Relaxed structures from a DFT study of La on Al's site next to interstitial Cu in Al2O3 (R-3c)

They can include metastable forms, forms that only their symmetry keeps from distorting, and reference structures, such as a clean host or a free molecule. Many lattices were held, and may come from another functional. Learned potentials proposed many of the starting structures, and made any amorphous part.

A supercell with the defect (75 Al, 1 Cu, 1 La and 114 O atoms, net moment 1 μB), relaxed in HSE06:
191
Lattice="4.7596 10.9917 -4.3321 7.1393 -9.6178 -4.3321 -11.8989 -1.374 -4.3321" pbc="T T T"
Al -0.002 -0.002 -11.067
Al -0.014 -2.741 -10.584
Al -2.372 1.363 -10.593
Al 2.38 1.357 -10.589
O -3.112 -5.392 -9.752
O -0.918 -4.141 -9.775
O -3.095 -2.875 -9.77
O 1.637 -2.838 -9.755
O -0.733 -1.254 -9.751
O -3.299 -0.018 -9.794
O 1.46 -0.002 -9.757
O 6.231 0.001 -9.758
O -0.715 1.264 -9.772
O 4.038 1.265 -9.757
O -3.121 2.84 -9.76
O -0.943 4.054 -9.759
O 4.03 -1.242 -9.746
O 1.658 2.82 -9.737
O -3.155 5.334 -9.748
Al -4.764 -5.509 -8.913
Al 0.003 -5.483 -8.91
Al 2.38 -1.363 -8.911
Al 7.14 -1.383 -8.906
Al 0 2.725 -8.905
Al 4.751 2.748 -8.902
Al -4.769 2.767 -8.91
Al -2.441 6.814 -8.911
Al -2.37 -1.391 -8.845
Al -4.74 0.02 -8.613
Al -4.758 -8.26 -8.417
Al -2.381 -4.131 -8.435
Al 2.384 -4.104 -8.431
Al -0.011 0.007 -8.428
Al 4.753 -0.005 -8.429
Al 9.528 0.001 -8.416
Al -2.388 4.117 -8.432
Al 2.37 4.072 -8.422
Al -4.787 8.239 -8.417
O -3.946 -1.504 -7.752
O -1.574 -2.683 -7.658
O -6.449 -0.066 -7.662
O -3.832 -9.629 -7.588
O -6.414 -8.373 -7.591
O -1.652 -8.363 -7.577
O -4.028 -6.803 -7.574
O 0.72 -6.737 -7.554
O -6.239 -5.554 -7.626
O -1.465 -5.503 -7.575
O 3.312 -5.46 -7.564
O -4.054 -4.314 -7.609
O 0.741 -4.246 -7.59
O 5.505 -4.21 -7.583
O -6.48 -2.678 -7.647
O 3.121 -2.625 -7.599
O 7.879 -2.631 -7.588
O 0.953 -1.366 -7.605
O 5.691 -1.37 -7.598
O 10.438 -1.374 -7.593
O 3.12 -0.105 -7.586
O 7.874 -0.118 -7.611
O -1.669 -0.009 -7.645
O -4.029 1.531 -7.622
O 0.742 1.481 -7.577
O 5.486 1.488 -7.609
O 10.253 1.485 -7.593
O 3.308 2.737 -7.578
O 8.064 2.74 -7.603
O -6.223 2.766 -7.585
O -1.43 2.78 -7.592
O -4.055 4.044 -7.607
O 0.735 4 -7.57
O 5.474 4.011 -7.576
O -6.426 5.615 -7.591
O -1.683 5.582 -7.553
O 3.095 5.591 -7.579
O -3.861 6.873 -7.585
O -6.427 8.133 -7.586
O -4.018 9.728 -7.59
O 0.901 6.832 -7.51
O -1.681 8.095 -7.527
Al 0.058 -2.759 -6.787
Al 4.766 -2.733 -6.754
Al 7.138 1.363 -6.816
Al -2.371 1.486 -6.763
Al -7.159 -6.893 -6.744
Al -2.378 -6.889 -6.733
Al 2.373 -6.799 -6.695
Al -4.918 -2.967 -6.736
Al 9.525 -2.747 -6.737
Al -7.141 1.411 -6.728
Al 2.396 1.363 -6.735
Al -4.778 5.525 -6.743
Al -0.028 5.471 -6.718
Al 4.745 5.491 -6.734
Al -2.375 9.625 -6.738
Cu -4.969 -0.47 -6.384
Al -4.774 -5.606 -6.26
Al -0.021 -5.488 -6.259
Al 2.387 -1.39 -6.263
Al 7.153 -1.381 -6.258
Al -9.523 2.759 -6.252
Al -4.734 2.831 -6.258
Al 0.038 2.761 -6.252
Al 4.762 2.753 -6.263
Al -2.386 6.886 -6.251
Al 7.116 6.852 -6.258
Al 2.382 -9.588 -6.169
Al 4.779 -5.486 -6.25
Al -7.274 -1.457 -6.233
Al 2.346 6.853 -6.241
La -2.427 -1.372 -5.728
O -5.636 -4.258 -5.451
O 6.383 0.125 -5.492
O 6.423 2.656 -5.462
O -3.065 2.869 -5.469
O 4.042 -9.728 -5.412
O 1.646 -8.117 -5.378
O 6.41 -8.141 -5.432
O -0.923 -6.875 -5.409
O 3.844 -6.838 -5.389
O -3.118 -5.706 -5.404
O 1.633 -5.613 -5.403
O 6.43 -5.619 -5.414
O -0.76 -3.986 -5.426
O 4.049 -4.02 -5.42
O -3.578 -3.159 -5.376
O -8.164 -2.816 -5.413
O 1.556 -2.837 -5.446
O 6.22 -2.754 -5.434
O -5.782 -1.929 -5.376
O -10.252 -1.483 -5.394
O -0.293 -1.471 -5.391
O 4.029 -1.497 -5.442
O -7.854 0.113 -5.415
O 1.736 0.136 -5.402
O -10.433 1.368 -5.412
O -0.853 1.407 -5.394
O 3.864 1.381 -5.415
O 1.68 2.643 -5.407
O -7.898 2.651 -5.402
O -0.698 4.248 -5.4
O 4.028 4.234 -5.416
O -5.493 4.284 -5.421
O 1.465 5.488 -5.391
O 6.191 5.493 -5.422
O -3.317 5.562 -5.403
O -0.733 6.755 -5.401
O 4.005 6.765 -5.438
O 6.369 8.329 -5.418
O 1.654 8.36 -5.431
O 3.829 9.616 -5.429
O -3.156 0.633 -5.299
O -5.714 1.559 -5.346
Al 4.765 -8.229 -4.571
Al 2.41 -4.16 -4.574
Al -9.517 -0.002 -4.566
Al 4.761 -0.027 -4.6
Al 2.39 4.127 -4.563
Al -2.363 4.232 -4.579
Al 4.743 8.233 -4.572
Al -2.41 -4.252 -4.54
Al 0.129 0.06 -4.54
Al -4.717 0.276 -4.36
Al 2.368 -6.879 -4.075
Al -4.84 -2.826 -4.057
Al 0.08 -2.757 -4.102
Al 4.736 -2.793 -4.122
Al -7.164 1.414 -4.078
Al 2.433 1.394 -4.088
Al 0.025 5.501 -4.083
Al 4.754 5.5 -4.091
Al -2.296 1.521 -4.039
O -1.675 -2.814 -3.354
O 0.912 -4.14 -3.251
O -3.992 -1.251 -3.306
O -1.453 -0.006 -3.307
O 3.11 5.388 -3.254
O 3.091 -5.403 -3.248
O 3.097 -2.891 -3.248
O 0.751 -1.26 -3.197
O 3.289 -0.015 -3.233
O -6.196 0.051 -3.212
O 0.765 1.271 -3.233
O -1.605 2.924 -3.217
O 3.119 2.872 -3.238
O 0.938 4.124 -3.238
O -3.982 1.354 -3.112
Al -2.374 -1.372 -2.384
Al 2.359 -1.419 -2.393
Al 0.035 2.76 -2.384
Al 0.018 -0.009 -1.91
